Simulation summary

Calculations on A15 V₃Sb (space group #223) with rev-vdW-DF2 yield a density of states within about 0.4 eV of the Fermi energy of 0.890 states/eV per atom.
Calculations on the neutral Nb vacancy (VNb) (next to 14 Nb) in Nb₅In (space group #123) (supercell of 24 atoms) with r2SCAN yield a density of states within about 0.4 eV of the Fermi energy of 0.896 states/eV per atom.
Calculations on a Mn-on-Fe substitution (MnFe) in FeZn₆ (space group #225) (1 in every 4 substituted) with r2SCAN yield a density of states within about 0.4 eV of the Fermi energy of 0.343 states/eV per atom, a spin polarization near the Fermi level of -10.70 %, a net spin magnetization integrated over the cell of 5.396 μB and a maximum local spin moment of 2.549 μB.
Calculations on a neutral Hf vacancy (site 4 of 4) in Hf4Zr2C3N3 (space group Pmm2) (24-atom cell) with r2SCAN yield a density of states within about 0.4 eV of the Fermi energy of 0.137 states/eV per atom.
Calculations on the neutral Sn vacancy (VSn) (site 2 of 2) in GeSiCSn (space group #6) (supercell of 32 atoms) with LDA yield a density of states within about 0.4 eV of the Fermi energy of 0.225 states/eV per atom.
With HSE06, we obtain for a Cu-on-Rh substitution (Cu_Rh) (next to 7 Mg, 6 Rh and 1 V) in Mg₃VRh₄ (space group #166) (1 in every 16 substituted) a density of states within about 0.4 eV of the Fermi energy of 0.325 states/eV per atom.
With PBEsol, we obtain for the neutral Ni vacancy (VNi) in Co₂NiAl (space group #119) (supercell of 32 atoms) a density of states within about 0.4 eV of the Fermi energy of 1.048 states/eV per atom, a spin polarization near the Fermi level of -50.91 %, a net spin magnetization integrated over the cell of 21.12 μB and a maximum local spin moment of 1.455 μB.
Calculations on Pb substituting for Bi in La6Bi2AsTe3 (space group P-1) (1 in 6) with r2SCAN yield a density of states within about 0.4 eV of the Fermi energy of 0.430 states/eV per atom.
Calculations on a neutral Ni-on-Sc antisite (NiSc) (13-fold site) in Sc₆NiGa₂ (space group #189) (supercell of 27 atoms) with HSE06 yield a density of states within about 0.4 eV of the Fermi energy of 0.558 states/eV per atom, a spin polarization near the Fermi level of 29.07 % and a maximum local spin moment of 0.861 μB.
With AM05, we obtain for Ba₃In₂Bi₂Sb₂ (space group #8) a density of states within about 0.4 eV of the Fermi energy of 0.240 states/eV per atom.
Calculations on a neutral Al-on-Ge antisite in Zr3CuAl3Ge2 (space group P-62m) (27-atom cell) with LDA yield a density of states within about 0.4 eV of the Fermi energy of 0.411 states/eV per atom.
Calculations on a neutral Ni-on-Sb antisite (NiSb) (site 3 of 3) in MgLa₂Ni₃Sb₄ (space group #115) (supercell of 30 atoms) with PBEsol yield a density of states within about 0.4 eV of the Fermi energy of 0.470 states/eV per atom.
Calculations on Cr₄GeSe₈ (space group #166) with r2SCAN+rVV10 yield a density of states within about 0.4 eV of the Fermi energy of 0.429 states/eV per atom, a spin polarization near the Fermi level of 58.82 % and a maximum local spin moment of 3.060 μB.
Calculations on a Pt-on-Ir substitution (PtIr) in Fe₃Ir (space group #166) (1 in every 8 substituted) with PBEsol yield a density of states within about 0.4 eV of the Fermi energy of 0.864 states/eV per atom, a spin polarization near the Fermi level of -6.54 %, a net spin magnetization integrated over the cell of 68.17 μB and a maximum local spin moment of 2.692 μB.
Calculations on In₃AlP₂Sb₂ (space group #6) with PBEsol yield a density of states within about 0.4 eV of the Fermi energy of 0.029 states/eV per atom.
Calculations on W substituting for Hf (site 1 of 2) in CaHf4S8 (space group R-3m) (1 in 8) with r2SCAN yield a density of states within about 0.4 eV of the Fermi energy of 0.299 states/eV per atom.
Calculations on HfZrTi2Ni4Si4 (space group Cm) with r2SCAN+rVV10 yield a density of states within about 0.4 eV of the Fermi energy of 0.595 states/eV per atom.
With r2SCAN+rVV10+SOC, we obtain for NbVCu₂Ge₄ (space group #99) a density of states within about 0.4 eV of the Fermi energy of 0.264 states/eV per atom.
With LDA, we obtain for an Al-on-Mg substitution (AlMg) (next to 8 Au and 6 Mg) in Mg₄YAu₅ (space group #123) (1 in every 16 substituted) a density of states within about 0.4 eV of the Fermi energy of 0.384 states/eV per atom.
With r2SCAN+rVV10, we obtain for a Ru-on-Fe substitution (RuFe) in FeIr₂Pt (space group #119) (1 in every 8 substituted) a density of states within about 0.4 eV of the Fermi energy of 0.838 states/eV per atom, a spin polarization near the Fermi level of -7.43 %, a net spin magnetization integrated over the cell of 25.81 μB and a maximum local spin moment of 3.391 μB.
With r2SCAN, we obtain for a Mn-on-Fe substitution (MnFe) in B2 iron monosilicide (1 in every 16 substituted) (remark: doubtful: the average over energy may be far from the value at the Fermi level itself, and can even change the other way) a density of states within about 0.4 eV of the Fermi energy of 0.140 states/eV per atom.
Calculations on a neutral Ti-on-Si antisite (TiSi) in TiRuSi (space group #62) (supercell of 24 atoms) with rMS-RPBEl (remark: doubtful: the average over energy may be far from the value at the Fermi level itself, and can even change the other way) yield a density of states within about 0.4 eV of the Fermi energy of 0.566 states/eV per atom.
Calculations on a Ca-on-Mg substitution (CaMg) in MgRhSb (space group #216) (1 in every 8 substituted) with optB88-vdW yield a density of states within about 0.4 eV of the Fermi energy of 0.638 states/eV per atom.
Calculations on a vanadium-on-Ta substitution (next to 6 Nb, 6 Ta and 2 W) in ordered Ta₂.₅Nb₂.₅W (space group #12) (1 in every 15 substituted) with PBEsol yield a density of states within about 0.4 eV of the Fermi energy of 1.117 states/eV per atom.